Calculated properties

At the DFT (LDA) level, TaW3S7Te (P3m1) (remark: doubtful: it includes the strain energy of another functional's geometry) shows a ΔE_f of -0.91 eV atom⁻¹.
At the revTPSS level, BaCaScNbO6 (R3, No. 146) (keeping the BaSrScNbO6 lattice) shows a CBM effective mass of 1.13 m_e.
According to DFT (LDA), Cs3AuGe4 (Pmmn, No. 59) (uniaxially strained by -1.5% along [010]) has a directional harmonic mean hole mass ⟨1/m_h*⟩⁻¹ of 0.452 m_e.
According to HSEsol, Co6NiTa2V2 (P3m1, No. 156) has a calculated band-gap energy of 0.00 eV.
At the r2SCAN+D3(BJ) level, CdSiN2 (P-6m2, No. 187) shows a V/N of 14.3 A^3/atom.
At the DFT-PBEsol level, GdPd2P2 (I4/mmm, No. 139) (keeping the GdNi2P2 lattice) shows a density of states within about 0.2 eV of the Fermi energy of 0.285 states/eV per atom, a DOS spin polarization near E_F of -6.33 % and a largest on-site spin moment of 6.722 μB.
At the DFT-r2SCAN level, YSiGe (P6/mmm, No. 191) shows a density of states within about 0.4 eV of the Fermi energy of 0.503 states/eV per atom.
At the rVV10 level, C6H15N3O7 (P21, No. 4) (pressure: 1.5 GPa) shows a calculated band-gap energy of 3.59 eV.